First-principles data

Formula & Space group & Case & Functional & Remark & Result \\
\hline
tetragonal BaLa2PdO5 & P4/mbm & hole carriers & HSE06 with spin–orbit coupling & The holes are so heavy that they may hop rather than move in bands, which the calculation assumes & thermopower at 900 K for a doping level of 1e+18 cm⁻³ 887 uV/K; thermopower at 900 K for a doping level of 1e+19 cm⁻³ 689 uV/K; thermopower at 900 K for a doping level of 1e+20 cm⁻³ 490 uV/K; thermopower at 900 K for a doping level of 1e+21 cm⁻³ 291 uV/K \\
hexagonal Zn4InGaO7 & P6_3/mmc & n-type conduction & HSE06 with spin–orbit coupling & - & thermopower at 900 K for a doping level of 1e+18 cm⁻³ -460 uV/K; thermopower at 900 K for a doping level of 1e+19 cm⁻³ -266 uV/K; thermopower at 900 K for a doping level of 1e+20 cm⁻³ -100 uV/K \\